DFT results

Crystal; Symmetry; Method; Remark; Excess enthalpy over a mechanical mixture of I4̄ ScAsS₄ and I4̄ AlAsS₄ [meV/atom]
AlScAs₂S₈; No. 81; r2SCAN meta-GGA; doubtful: the cell and its end members may not have kept one structure; 9.620
Sc3AlAs4S16; I-4; PET-OMat-S (machine-learned potential); doubtful: the cell and its end members may not have kept one structure; 2.435